Calculated properties

At the CCSD(T)//ωB97X-D3(BJ) level, the gas-phase EI fragmentation MoCl5 + e⁻ → [MoCl4]⁺ + Cl + 2e⁻ (remark: not checked against measurements; some of this molecule's thresholds have a large triples correction) shows a thermochemical threshold energy at 0 K of 10.65 eV.